Within ωB97X-D3(BJ), the gas-phase oxidative addition IrCp(CO) + GeH4 → IrH(GeH3)Cp(CO) is found to have a ΔrS(298 K, 1 bar) of -157.7 J/(mol K) and a zero-point energy correction to the reaction enthalpy of 10.7 kJ/mol.
an adsorbed CH layer on ZrAl3(110) (D0₂₃ structure, Al-terminated) (1.47 nm² cell) was studied in RPBE//rev-vdW-DF2 (remark: not checked against measurements; the surface itself rearranges), where its mean reaction energy per adsorbate for forming the adlayer from CH4(g) and H2(g), at 10.2 nm⁻² equals 1.96 eV.
The band of the antisymmetric C-H stretch of CH3 bonded to N (the 2nd highest in wavenumber of 3 such; 8 modes per cell) at the reacting site after the step Hf(NMe2)4 → Hf(NMe2)3* + NMe2* on Ir(111) (clean) (1.0 nm² cell) was studied in PBEsol (remark: such values missed their lab check in r2SCAN+rVV10; the product may have lower forms), where its intensity-weighted band centre (harmonic) equals 2943 1/cm.
the reaction HCOOH* → CHOH* + O* on Ru(10-15) precovered with 1.2 dmpd per nm² (1.69 nm² cell, dmpd: 2,4-dimethylpentadienyl) was studied in RPBE//rev-vdW-DF2, where its forward activation barrier from the adsorbed reactant equals 0.82 eV and its reverse activation barrier from the separately adsorbed products equals 1.53 eV.
Within PBE0-D3(BJ)/SMD//B3LYP-D4, H3O⁺-mediated Al–N bond hydrolysis in Al(OH)2(H2O)–NH2 (AlN cluster model) in aqueous solution (3 further explicit waters, etchant at 1 mol/L, hydrolysis) (remark: this method missed its lab check; the change with temperature is unreliable; the metal has fewer neighbors than in many solids, so may react far more easily than its film; the metal may hold too few waters; ωB97M-V's barriers on metals are below measured ones) is found to have a log10 of the Eyring rate constant per bond (s⁻¹) at 80 °C and 1 M etchant of 6.8 and a log10 of the Eyring rate constant per bond (s⁻¹) at 160 °C and 1 M etchant of 6.1.
the SiH3CH3* → SiH2CH3* + H* step on Si-terminated Mo3Si(110) at a PF3 precoverage of 3.7 nm⁻² (1.35 nm² cell) was studied in RPBE//rev-vdW-DF2 (remark: the layer rearranges into a higher form than its reference, and a lower one may exist; the saddle has no imaginary mode on a rigid slab; the reactant is unbound in this method, so this means little), where its forward activation barrier from the adsorbed reactant equals 0.11 eV.
Bi_i in amorphous Ti37Al27C36 (relaxed from the largest voids, mean over sites) was studied in PBEsol on r²SCAN geometries (remark: not checked against measurements; a learned potential made the glass; an estimate, as the glass settled further at some sites), where its solution energy referenced to bulk Bi equals 1.79 eV.
an added oxygen atom in amorphous NbN (in one cell, at the highest saddle of the easiest endless path, with nearby atoms Nb 1.97, Nb 2.06, Nb 2.10, Nb 2.35 Å away, without zero-point energy) was studied in PBEsol on rescaled r²SCAN geometries (remark: not checked against measurements; a most stable site has a host atom moved to another place, and a lower one may have been missed; for H in metallic glasses such barriers are mostly above the measured ones; a learned potential made the glass), where its Ea,diff equals 2.85 eV.
Within r²SCAN+rVV10, the ligand transfer O* + MoF6 → O-MoF5* + F*, which hands F to a top In atom (originally bonded to 5 O) on pristine bixbyite In2O3(111) surface (1.78 nm² cell) (remark: not checked against measurements; a halogen has also taken the site of a surface O) is found to have a ΔE_rxn (separated reactants → product, most favourable site found) of -3.49 eV.
An ordered monolayer of the phosphonic acid C6H2F5O3P (R-PO(OH)2 → RPO3H* + H*, R = pentafluorophenyl, H* on a surface anion) on adsorbate-free α-Al2O3(0001) (2.04 molecules per nm², 2 per cell) was studied in optB88-vdW on rev-vdW-DF2 geometries (remark: not checked against measurements; protons moved, so the layer isn't quite the equation's product; includes a rearrangement of the surface), where its reaction energy per molecule relative to the uncoated surface and gas-phase molecules (negative = favorable) equals -4.76 eV.
the reaction Ni(acac)2(g) + SiCl4(g) + 5 H2(g) → NiSi(s) + 2 CH2CHCHCCH2(g) + 4 HCl(g) + 4 H2O(g) (acac: acetylacetonate) was studied in ωB97M(2) with measured sublimation enthalpies and rev-vdW-DF2's formation energy of the solid (remark: the same calculation in ωB97M-V missed its lab check), where its ΔrH(298 K) equals 5.51 eV.
an O vacancy with 2 La in place of 2 Hf beside it near the interface of amorphous HfO2 on amorphous SiO2 (5.5 Å into the amorphous HfO2 from interface 1) was studied in r²SCAN (remark: one site in one model; shallow levels aren't counted; includes a wider rearrangement of the stack), where its q(EF = E_VBM), a-HfO2 equals 0.00 e and its stable charge q with the Fermi energy at the amorphous HfO2 conduction-band edge equals -2 e.